Computed values

Ni3Fe in C2/m, no. 12 by PBEsol => total magnetic moment per atom 1.11 Bohr magnetons per atom [measured: Ni3Fe (Cu3Au type, Pm-3m): saturation moment per atom 1.2 μB (0 K, ordered state)]
Ta3Nb3C4 in P3m1, no. 156, in the Hf3Nb3C4 lattice by PBEsol (remark: doubtful: the average over energy may be far from the value at the Fermi level itself, and can even change the other way) => density of states within about 0.2 eV of the Fermi energy 0.682 states/eV per atom
Rb2AgInF6 in Fm-3m, no. 225 by PBEsol+D3 (remark: doubtful) => hole eff. mass (directional harmonic avg.) 1.839 m_0
AlB3As4 in P-43m, no. 215, -1.5% biaxial strain parallel to (001) by GFN1-xTB (tight binding) => cell volume per atom 14.9 A^3/atom
SiGe in Cm, no. 8, +3% equibiaxial strain in (001), other strain components zero by r²SCAN+rVV10 => hole eff. mass (directional harmonic avg.) 0.138 m_0, strain energy 24.71 meV per atom, average in-plane normal stress (+ tensile, − compressive) 5.805 GPa
Ti2Si3C5 in P3m1, no. 156, uniaxial [0001] strain of +0.5% by PBEsol (remark: doubtful) => electron effective mass m* 0.93 m_0
MgSn3Zn2O6 in P3m1, no. 156 by HSE06 => computed Eg^dir 1.632 eV
InAl3As4 in Amm2, -1.5% biaxial strain in the (010) plane by SevenNet-l3i5+D3(BJ) (machine-learned potential) => strain energy 3.911 meV per atom, average in-plane normal stress (+ tensile, − compressive) -1.720 GPa
GeSi5N8 in R-3m, no. 166 by GFN1-xTB (tight binding) (remark: doubtful) => hole eff. mass (directional harmonic avg.) 3.046 m_0
HfTi3O8 in Cmmm, -0.5% biaxial strain in the (001) plane by SevenNet-l3i5 (machine-learned potential) => cell volume per atom 11.1 A^3/atom
β-MoSi2 in P6222 by HSE06 => computed band gap Eg 0.56 eV
C, isolated sheet, +4% in-plane uniaxial strain perpendicular to the shortest lattice vector by CHGNet 0.3.0 (machine-learned potential) (remark: without LO-TO splitting) => maximum zone-center phonon frequency (no LO-TO splitting) 1176 1/cm
CaPt3O6 in Cmmm by rev-vdW-DF2 (remark: doubtful: the gap is so narrow that the bands may be crossed or inverted) => computed Eg^dir 0.127 eV
Pt2CoPdGe2Si2 in Pm, no. 6 by AM05 (remark: doubtful: it includes the strain energy of another functional's geometry) => E_form -0.55 eV per atom
cotunnite HfO2, pressurized to 3 GPa by PBE0@PBE => computed Eg^dir 5.838 eV [measured: HfO2 (phase not stated) at ambient pressure: smallest direct gap 5.9 eV]
hcp Al in P6_3/mmc, no. 194 by MACE-MPA-0 (machine-learned potential) => frequency of the lowest Γ-point optical mode (negative values denote imaginary frequencies) 125.5 1/cm